compound	symmetry	functional	atomic volume [Å³ per atom]
cubic Al₄LuY₃	Im3̄m	r2SCAN-L	22.6
orthorhombic PtIrMoW	Pmmm	r2SCAN+rVV10	14.9